Calculated properties

amorphous Ga-Zn oxide (Ga:Zn = 2:1), Zn atom (bonded to 4 O at 1.91 to 2.02 Å), defect-free, quenched sample 6
functional: LAK on r²SCAN geometries
remark: such values missed their lab check; a learned potential made the glass
quadrupole coupling C_Q of ⁶⁷Zn: -14.9 MHz

amorphous Ga-Zn oxide (Ga:Zn = 1:2), Zn atom (bonded to 4 O at 1.90 to 2.21 Å), defect-free, quenched sample 3
functional: LAK on r²SCAN geometries
remark: such values missed their lab check; a learned potential made the glass; the sign means little, as η is near 1
quadrupole coupling C_Q of ⁶⁷Zn: -26.0 MHz

low-density non-crystalline InGaZnO4 (mass density 4.75 g/cm³), Zn atom (bonded to 4 O; 3.14 Å from the defect) at an O vacancy (charge 0; the missing O was bonded to 2 In and 1 Ga; nearest metals Ga at 1.4 Å, In at 2.0 Å, In at 2.0 Å, Ga at 3.1 Å and Zn at 3.1 Å)
functional: r2SCAN
remark: such values missed their lab check; a learned potential made the glass
quadrupole coupling C_Q of ⁶⁷Zn: 26.4 MHz
field-gradient asymmetry η: 0.47

amorphous indium zinc oxide with an atomic In:Zn ratio of 1:3, Zn atom (with a share of the trapped electrons; neighbours O at 1.94 and 2.10 Å; H at 1.89 Å; nearest metal Zn at 2.47 Å; 1.53 Å from the defect) at an O vacancy holding one H (charge -1; as H on metal; the missing O was bonded to 1 In and 3 Zn; nearest metals Zn at 1.5 Å, Zn at 1.9 Å, In at 2.2 Å, Zn at 2.7 Å and Zn at 2.9 Å)
functional: HSE06 on r²SCAN geometries
remark: such values missed their lab check; a learned potential made the glass; it may ionize in a larger cell; metals trap two of the electrons, and in HSE06 such forms are almost never as stable as charge +1
quadrupole coupling C_Q of ⁶⁷Zn: -25.7 MHz
field-gradient asymmetry η: 0.60

amorphous gallium zinc oxide with an atomic Ga:Zn ratio of 1:5, Zn atom (bonded to 4 O; 3.63 Å from the defect) at an O vacancy holding one H (charge +1; as H on metal; the missing O was bonded to 1 Ga and 2 Zn; nearest metals Zn at 1.7 Å, Zn at 1.8 Å, Ga at 2.9 Å, Zn at 3.0 Å and Zn at 3.5 Å)
functional: r2SCAN
remark: such values missed their lab check; a learned potential made the glass
quadrupole coupling C_Q of ⁶⁷Zn: -25.0 MHz
field-gradient asymmetry η: 0.13

amorphous InGaZnO_x (In/Ga/Zn molar ratio 1/1/2), Zn atom (bonded to 4 O; 2.78 Å from the defect) at an O vacancy with one H 2.2 Å away (charge -1; as H on metal; the missing O was bonded to 2 Ga and 1 Zn; the metals nearest to the vacant site are Ga at 1.6 Å, Zn at 1.7 Å, Ga at 2.7 Å, Zn at 3.1 Å and Zn at 3.2 Å)
functional: LAK on r²SCAN geometries
remark: such values missed their lab check; a learned potential made the glass; metals trap two of the electrons, and in HSE06 such forms are almost never as stable as charge +1; includes a lasting rearrangement of the glass
quadrupole coupling C_Q of ⁶⁷Zn: 10.8 MHz

amorphous indium zinc oxide with an atomic In:Zn ratio of 1:2, Zn atom (bonded to 3 O; to 4 O without the defect; 2.41 Å from the defect) at an O vacancy (charge 0; the missing O was bonded to 1 In and 3 Zn; nearest metals Zn at 1.7 Å, In at 2.4 Å, Zn at 2.4 Å, Zn at 2.7 Å and Zn at 3.0 Å)
functional: r2SCAN
remark: such values missed their lab check; a learned potential made the glass
quadrupole coupling C_Q of ⁶⁷Zn: 45.7 MHz
field-gradient asymmetry η: 0.30

amorphous In-Zn oxide (In:Zn = 1:5), Zn atom (bonded to 4 O; 3.18 Å from the defect) at interstitial H (charge +1; as a hydroxyl; nearest metals Zn at 2.3 Å, Zn at 2.4 Å, Zn at 2.6 Å, Zn at 2.7 Å and Zn at 2.8 Å)
functional: r2SCAN
remark: such values missed their lab check; a learned potential made the glass; includes a lasting rearrangement of the glass; the sign means little, as η is near 1
quadrupole coupling C_Q of ⁶⁷Zn: 15.2 MHz
field-gradient asymmetry η: 0.97

amorphous InGaZnO_x (In/Ga/Zn molar ratio 2/1/3), Zn atom (bonded to 4 O; 3.33 Å from the defect) at an O vacancy holding one H (charge +1; as H on metal; the missing O was bonded to 2 In and 2 Zn; nearest metals Zn at 2.0 Å, In at 2.1 Å, In at 2.4 Å, Zn at 2.5 Å and Zn at 3.5 Å)
functional: LAK on r²SCAN geometries
remark: such values missed their lab check; a learned potential made the glass
quadrupole coupling C_Q of ⁶⁷Zn: 22.4 MHz

amorphous indium zinc oxide with an atomic In:Zn ratio of 2:1, Zn atom (bonded to 4 O; 3.73 Å from the defect) at an O vacancy (charge +2; the missing O was bonded to 2 In and 1 Zn; nearest metals In at 2.1 Å, Zn at 2.4 Å, In at 3.0 Å, Zn at 3.0 Å and In at 3.2 Å)
functional: r2SCAN
remark: such values missed their lab check; a learned potential made the glass; includes a lasting rearrangement of the glass
quadrupole coupling C_Q of ⁶⁷Zn: 29.0 MHz
field-gradient asymmetry η: 0.80

amorphous indium zinc oxide with an atomic In:Zn ratio of 1:1, Zn atom (bonded to 5 O; to 4 O without the defect; 2.99 Å from the defect) at an O vacancy (charge +2; the missing O was bonded to 3 In and 1 Zn; nearest metals Zn at 1.8 Å, In at 2.5 Å, In at 2.7 Å, In at 2.7 Å and Zn at 3.0 Å)
functional: r2SCAN
remark: such values missed their lab check; a learned potential made the glass; includes a lasting rearrangement of the glass
quadrupole coupling C_Q of ⁶⁷Zn: 18.2 MHz
field-gradient asymmetry η: 0.72

amorphous gallium zinc oxide with an atomic Ga:Zn ratio of 5:1, Zn atom (bonded to 4 O at 1.98 to 2.02 Å), defect-free, melt-quenched sample 8
functional: r²SCAN with semicore states
remark: such values missed their lab check; a learned potential made the glass
quadrupole coupling C_Q of ⁶⁷Zn: 17.9 MHz

amorphous InGaZnO_x (In/Ga/Zn molar ratio 1/3/6), Zn atom (bonded to 4 O; 2.94 Å from the defect) at an O vacancy (charge +2; the missing O was bonded to 1 Ga and 2 Zn; nearest metals Zn at 2.3 Å, Zn at 2.4 Å, Ga at 2.5 Å, Zn at 2.9 Å and Ga at 3.0 Å)
functional: LAK on r²SCAN geometries
remark: such values missed their lab check; a learned potential made the glass
quadrupole coupling C_Q of ⁶⁷Zn: 29.9 MHz

amorphous InGaZnO_x (In/Ga/Zn molar ratio 5/1/3), Zn atom (neighbours O at 1.98, 2.00, 2.06 and 2.35 Å; H at 1.68 Å; nearest metal Zn at 2.65 Å; 1.68 Å from the defect) at interstitial H (charge -1; as H on metal; nearest metals Zn at 1.7 Å, In at 1.9 Å, Zn at 2.6 Å, In at 3.2 Å and In at 3.3 Å)
functional: r2SCAN
remark: such values missed their lab check; a learned potential made the glass; usually not the lowest form at this charge; includes a lasting rearrangement of the glass
quadrupole coupling C_Q of ⁶⁷Zn: 17.3 MHz
field-gradient asymmetry η: 0.67

amorphous InGaZnO_x (In/Ga/Zn molar ratio 3/1/1), Zn atom (bonded to 4 O; 2.38 Å from the defect) at an O vacancy holding two H (charge +2; as one H on metal and a hydroxyl; the missing O was bonded to 3 In and 1 Zn; nearest metals In at 2.1 Å, In at 2.2 Å, Zn at 2.7 Å, In at 2.7 Å and Zn at 2.9 Å)
functional: LAK on r²SCAN geometries
remark: such values missed their lab check; a learned potential made the glass
quadrupole coupling C_Q of ⁶⁷Zn: 21.4 MHz

amorphous In-Ga-Zn oxide (In:Ga:Zn = 1:4:1), Zn atom (bonded to 4 O; 2.25 Å from the defect) at an O vacancy holding two H (charge 0; as two H on metals; the missing O was bonded to 1 In, 1 Ga and 1 Zn; nearest metals Zn at 2.1 Å, Ga at 2.2 Å, In at 2.6 Å, Ga at 2.8 Å and Zn at 3.1 Å)
functional: r2SCAN
remark: such values missed their lab check; a learned potential made the glass
quadrupole coupling C_Q of ⁶⁷Zn: 14.0 MHz
field-gradient asymmetry η: 0.83